Computed values

RPA@r2SCAN run on AlW4B (I422, tetragonal) finished: energy of mixing from W2B and W2Al in the I4/mcm structure = 115.3 meV/atom